{"compound": "NbIr₃", "space_group": "Pm3̄m", "system": "(311) surface plane, slab thickness = 7.0 Å", "method": "HSE06", "work function Φ [eV]": 4.61}